{"formula": "non-crystalline Ga-Zn oxide of metal composition Ga:Zn = 1:1", "case": "Zn atom (bonded to 4 O; 3.88 Å from the defect) at interstitial H (charge -1; as H on metal; nearest metals Zn at 1.7 Å, Zn at 1.7 Å, Zn at 2.8 Å, Zn at 3.1 Å and Ga at 3.2 Å)", "xc": "HSE06 on r2SCAN geometries", "remark": "such values missed their lab check; a learned potential made the glass; usually not the lowest form at this charge", "nuclear quadrupole coupling constant C_Q of ⁶⁷Zn [MHz]": 21.0}
{"formula": "the reaction Ru(cymene)(chd)(g) + 5 CH3CH2OH(g) → Ru(s) + 5 CH3CHO(g) + 8 C2H4(g)", "case": "chd: 1,3-cyclohexadiene, cymene: p-cymene", "xc": "ωB97M-V with measured sublimation enthalpies", "remark": "this method missed its lab check", "reaction enthalpy ΔH at T = 298 K [eV]": 6.27}
{"formula": "N₂H₄ adsorbed on Mo(321) in the presence of 1.2 preadsorbed ethylbenzene molecules per nm²", "case": "1.67 nm² cell, PhEt: ethylbenzene", "xc": "optB88-vdW//rev-vdW-DF2", "remark": "the same calculation in rev-vdW-DF2 missed its lab check on clean surfaces", "adsorption energy ΔE_ads (exothermic negative) [eV]": -1.74}
{"formula": "amorphous In-Ga-Zn-O (In:Ga:Zn = 2:3:1)", "case": "O atom (bonded to 1 In and 2 Ga; to 2 In and 1 Ga without the defect; 3.57 Å from the defect) at an O vacancy (charge +2; the missing O was bonded to 1 In and 2 Ga; nearest metals In at 1.9 Å, Ga at 2.5 Å, Ga at 2.6 Å, Ga at 3.0 Å and Ga at 3.3 Å)", "xc": "LAK on r2SCAN geometries", "remark": "such values missed their lab check; a learned potential made the glass", "¹⁷O quadrupole coupling C_Q (eQV_zz/h) [MHz]": 5.58}
{"formula": "H₂ dissociation (H₂* → 2 H*) on Rh(211) with 2.2 preadsorbed Cp ligands per nm²", "case": "1.78 nm² cell", "xc": "harmonic transition-state theory on RPBE//rev-vdW-DF2", "remark": "the layer rearranges into a higher form than its reference, and a lower one may exist", "log10 of the backward rate constant in site⁻¹ s⁻¹ at 300 °C and unit coverages": 1.2, "log10 of the reactive uptake coefficient at 300 °C, excluding site blocking by the layer": -8.6}
{"formula": "Br substituting for one Si atom in the top layer of the Co/Si-terminated CoSi₂(110) surface", "case": "Br relaxes off the site", "xc": "BEEF-vdW on rescaled rev-vdW-DF2 geometries", "remark": "the same calculation in rev-vdW-DF2 missed its lab check on pure metals", "substitution energy of Br for Si (Br referenced to gas-phase HBr minus ½ H₂, Si to solid Si) [eV]": -0.06, "seg. energy (ref. like site at depth 3.8 Å, negative favors this site) [eV]": -3.51}
{"formula": "hydroxylated w-ZnO(0001) with a bridging OH coverage of 5.6 nm⁻²", "case": "surface Zn atom (bonded to 4 O, and to O of the adsorbate; 1.2 Å below the adsorbate-free surface's top heavy atom) beside reacted H2O2 (split into HO2 (on Zn) and H (on O)), coverage 0.92 per nm²", "xc": "r2SCAN+rVV10", "remark": "the slab has an unscreened polarization field; other products may be lower", "smallest bonded Zn–O distance [Å]": 2.01, "distance from Zn to its farthest bonded O neighbor [Å]": 2.25, "Zn(surface)-O(adsorbate) bond distance [Å]": 2.09}
{"formula": "gas-phase dissociative ionization e⁻ + CoCp(CO)(py) → CoCp(py)⁺ + CO + 2 e⁻", "case": "py: pyridine", "xc": "PBE0-D3(BJ)//ωB97X-D3(BJ)", "remark": "not checked against measurements; a ground state's spin is unsure", "reaction threshold energy from thermochemistry at 0 K [eV]": 6.65}
{"formula": "rutile TiO2", "sg": "P42/mnm", "case": "Os on Ti's site, net spin 3 μB at charge +1 and 2 μB at charge 0", "xc": "HSE06 hybrid DFT", "remark": "the carrier changes its orbital on the way; depends on the cell's size; the host also self-traps holes; such barriers missed their lab check, and real ones can be far lower", "classical h⁺ capture barrier (CCD curve crossing, q_initial = 0) [eV]": 0.54, "Marcus hole-capture barrier, q = 0 [eV]": 0.57}
{"formula": "fluorine incorporated in place of oxygen in a low-density amorphous InGaZnO₄ network (mass density 5.24 g/cm³)", "case": "at an O site originally bonded to Ga at 1.82 Å, In at 2.15 Å, In at 2.19 Å", "xc": "HSE06 (relaxed in HSE06)", "remark": "a learned potential made the glass; not checked against measurements; one site in one model", "Fermi level, counted upwards from the conduction band minimum, at which the ion takes two electrons and parts into a neutral O vacancy and a distant ion (charge +1) [eV]": 0.51}
{"formula": "adsorbed In monomer at a type-B step (triangular microfacet) on Pt(111)", "xc": "transition-state theory on r2SCAN+rVV10 with PBEsol's prefactor", "remark": "this method missed its lab check on barriers; the slab's magnetism may be an artefact", "hopping rate per path for step descent at 25 °C [s⁻¹]": 4.6e+07, "hopping rate per path for step descent at 100 °C [s⁻¹]": 3.5e+08, "hopping rate per path for step descent at 250 °C [s⁻¹]": 3.5e+09, "hopping rate per path for step descent at 400 °C [s⁻¹]": 1.3e+10}
{"formula": "decomposition of surface-bound CH₂CCH₂O to surface-bound CH₂CCH₂ and oxygen adatom on Co(0001)", "xc": "rev-vdW-DF2", "remark": "this method missed its lab check", "forward activation barrier from the adsorbed reactant [eV]": 0.40}
{"formula": "SiH₂I adsorbed on Si-terminated IrSi(011) (axes b < a < c) precovered with 7.6 Si per nm²", "case": "1.57 nm² cell", "xc": "rev-vdW-DF2", "remark": "this method missed its lab check on clean surfaces", "ΔEf (vs. SiH₄(g), HI(g), H₂(g)) [eV]": -1.59}
{"formula": "diamond-cubic Ge", "sg": "Fd-3m", "case": "S on Ge's site next to a vacancy of Ge, at the measured lattice, charge -2, C3v symmetry, atom: the defect's S, with 3 Ge as neighbours", "xc": "HSE06 hybrid DFT", "highest single-atom vibrational wavenumber in a 64-site cell with one k-point and all other atoms frozen [1/cm]": 249}
{"formula": "hydrogen ingress at the Al/Ni-terminated (110) face of NiAl", "case": "the most weakly bound atom of an adsorbed layer of 10.0 H atoms/nm² (7 per cell), with the others left on the surface, from its most stable site on the surface to that up to 2.15 Å deep, no tunneling", "xc": "r2SCAN+rVV10 + harmonic transition-state theory on rescaled rev-vdW-DF2 geometries and vibrations", "remark": "not checked against measurements", "decadic logarithm of the 200 °C rate coefficient in s⁻¹": 0.9}
{"formula": "zinc-blende Si₀.₅Ge₀.₅", "case": "Mn at the Si position (MnSi), an ordered alloy, charge 0, spin 3/2, about C3v symmetry, nucleus: Mn with 4 Ge at 2.45 to 2.51 Å, part of the defect and with the most spin", "xc": "HSE06 hybrid DFT", "remark": "transition-metal guests' couplings missed their lab check; may be spin-contaminated; sensitive to the k-mesh; the orbital term is left out, and may be large", "isotropic part of the manganese-55 hyperfine interaction [MHz]": -53.5, "uniaxial hyperfine parameter b of manganese-55 (defined by A∥ = a + 2b) [MHz]": 13.4}
{"formula": "rutile germanium oxide", "case": "Hg at the Ge position (HgGe), net spin 2 μB at charge 0 and 1 μB at charge -1", "xc": "DD-r2SCAN", "remark": "from an extrapolated curve; such barriers missed their lab check, and real ones can be far lower", "classical e⁻ capture barrier (CCD curve crossing, q_initial = 0) [eV]": 0.95}
{"formula": "reaction Ti(N(CH3)2)2(NH2)Cl* + H* → Ti(N(CH3)2)2(NH2)* + HCl* on N/Ti-terminated TiN(100)", "xc": "harmonic transition-state theory on r2SCAN+rVV10//rev-vdW-DF2", "remark": "the same calculation in rev-vdW-DF2 missed its lab check on barriers; the saddle is only one stage's, and another may be higher; freeing the products takes more than this barrier; DFT didn't follow the whole path; a reactant or product has no intact minimum", "200 °C forward rate constant per site at unit coverages, log10(k/s⁻¹)": -13.2, "300 °C forward rate constant per site at unit coverages, log10(k/s⁻¹)": -8.4, "400 °C forward rate constant per site at unit coverages, log10(k/s⁻¹)": -5.0}
{"formula": "beta-gallia", "sg": "C2/m", "case": "K at the Ga position (KGa), charge +2, spin 2, on the Ga site with 4 O at a mean 1.84 Å, about C1 symmetry, nucleus: Ga with 6 O at 1.87 to 2.10 Å, 5.03 Å from the atom with the most spin", "xc": "r2SCAN on HSE06 geometries", "remark": "a lower, rearranged state exists; the ground state is unsure", "⁶⁹Ga quadrupolar coupling constant CQ [MHz]": -24.8, "Voronoi atomic spin population ρ [electrons]": -0.010}
{"formula": "cubic yttrium(III) oxide", "sg": "Ia-3", "case": "Si-N pair (SiY–NO), in its lowest form at each charge", "xc": "HSE06 hybrid DFT", "remark": "not checked against measurements", "charge-state -2 relaxation volume, Fermi level pinned to the valence band edge [Å3]": 3.0, "charge-state -2 relaxation volume, Fermi level pinned to the conduction band edge [Å3]": -6.3, "lowest (most negative or least positive) strain derivative of the formation energy among defect orientations, (001) biaxial tension, charge state -2, Fermi level at the valence band maximum [meV/%]": -41, "largest (most positive) strain derivative of the formation energy among defect orientations, (001) biaxial tension, charge state -2, Fermi level at the valence band maximum [meV/%]": -13, "minimum ∂E_form/∂ε over orientations, uniaxial tension along [110] with lateral relaxation, charge state -2, Fermi level at Ev [meV/%]": -81, "max. dE_f/dε over orientations (uniaxial stress ∥ [110], tensile ε > 0, q = -2, EF = E_VBM) [meV/%]": 60}
{"formula": "elementary step *Ni(CH₂CHCH₂)₂ → *Ni(CH₂CHCH₂)(CH₂CHCH) + *H on the Ni/Si-terminated (010) facet of NiSi in the cell setting with b < a < c", "xc": "rev-vdW-DF2", "remark": "this method puts whole depositions too far uphill", "reaction energy with each species adsorbed separately [eV]": -0.02}
{"formula": "step in which adsorbed RhH(PF₃)₂ and adsorbed H react to give adsorbed Rh(PF₃)₂ and adsorbed H₂ on Al/Rh-terminated RhAl(110)", "xc": "r2SCAN+rVV10//rev-vdW-DF2", "remark": "the same calculation in rev-vdW-DF2 missed its lab check; only an estimate, as no saddle converged", "barrier height from the separately adsorbed reactants [eV]": 0.39}
{"formula": "H interstitial in 3:1:2 (In:Hf:Zn) amorphous In-Hf-Zn oxide", "case": "145-atom sample no. 1, Fermi level at the conduction band minimum, against ½H2", "xc": "r2SCAN meta-GGA", "remark": "a learned potential made the glass; the activation energy is too high, to judge by measurements on In-Ga-Zn oxides", "sum of the lowest formation energy and the long-range migration barrier, charge +1 [eV]": 0.25}
{"formula": "(101) surface of α-cristobalite SiO₂ with 4.9 Q³ silanols per nm²", "case": "reaction O-SiMe2(OMe)* + H2O → O-SiMe2(OH)* + MeOH (co-reactant's ligand exchange; following O-H* + SiMe2(OMe)2 → O-SiMe2(OMe)* + MeOH; the grafted Si is bonded to one O of the surface), 1.63 nm² cell", "xc": "r2SCAN+rVV10", "highest occupied orbital energy E_HOMO of the unreacted slab (vacuum level at zero) [eV]": -7.34, "vacuum-referenced LUMO level of the slab prior to the reaction [eV]": -1.15, "change in the supercell dipole moment along the outward surface normal from the pre-reaction surface to the TS [e Å]": -0.05}